Formula	Space group	System	Method	Calculated E_g [eV]
Ag2GeS2Te	Imm2, orthorhombic	(010) face, d_slab = 11.9 Å	HISS	1.5
ordered Ta0.5Nb0.5W	Fm-3m, cubic	(110) face, d_slab = 11.3 Å	HISS	0.0
OSc4	Cmce, orthorhombic	(110) face, d_slab = 11.2 Å	PBEsol	0.0
AgCu5Sr6Zn6	P-6, hexagonal	-	r2SCAN+D3(BJ)	0.0
CdMg2S2Se	Cmc21, orthorhombic	-	HSE06	3.4
Ga2BAs3	I-4m2	(100) surface, 9.4 Å film	HISS	0.9
Ga2Rh3S2	R-3m, rhombohedral	-	r2SCAN	0.0
Pt2Ag3	I4/mmm	(001) surface, 10.3 Å film	HISS	0.0
Ga2V2O7	C2/m	(110) surface, 14.6 Å film	HSE06	0.9
Pb2Pd	-	(100) film, around 14 angstroms thick, outermost lead swapped out for tin	HSE06	0.0
As6Mo3Nb	Cm, monoclinic	-	HSE06	0.0
Pd7Pt2	P-62m, hexagonal	(10-10) face, d_slab = 13.1 Å	PBEsol	0.0
AuC2SiTa4	P-6m2, hexagonal	(11-20) face, d_slab = 6.3 Å	SOGGA	0.0
C3CrMoW	Amm2, orthorhombic	-	HSE06	0.0
Mo8Ti	I4/mmm, tetragonal	(100) face, d_slab = 9.4 Å	HISS	0.0
C2N2Nb3Ti	I4/mmm, tetragonal	(100) face, d_slab = 6.6 Å	PBEsol	0.0